Pb5SnS3Se3 in P3m1, As substituting for S (site 2 of 3), 16.7% As by DFT-HSE06 → calculated gap between filled and empty levels 0.000 eV
cubic double perovskite Sr₂AlTaO₆, Al-site As, 1/4 substitution by DFT-PBEsol → calculated gap between filled and empty levels 1.484 eV
Ga₄AlAs₃Sb₂ in No. 8, neutral As vacancy (next to 1 Al and 3 Ga), simulation box of 30 atoms by DFT-PBEsol → calculated gap between filled and empty levels 0.000 eV
Ga₃AlP₂Sb₂ in No. 38, neutral P vacancy (next to 4 Ga), simulation box of 32 atoms by DFT-HSE06 → calculated gap between filled and empty levels 0.000 eV
Cd₄Zn₃S₅Te₂ in No. 160, neutral Te on the Cd site (site 2 of 4), simulation box of 42 atoms by DFT-PBEsol → calculated gap between filled and empty levels 0.000 eV
In₂S₃ in No. 8, neutral In vacancy, simulation box of 35 atoms by DD-PBE0 → calculated gap between filled and empty levels 1.353 eV, net spin moment of the cell 1 μB, largest spin moment on one atom 0.325 μB
CaTiF₅ in No. 15, F-site Cl (site 1 of 3), 1/20 substitution by DFT-HSE06 → calculated gap between filled and empty levels 3.217 eV, net spin moment of the cell 4 μB, largest spin moment on one atom 0.760 μB
KAgRuF₆ in No. 149, neutral K interstitial, simulation box of 27 atoms by DFT-HSE06 → calculated gap between filled and empty levels 0.000 eV, net spin moment of the cell 5 μB, largest spin moment on one atom 1.177 μB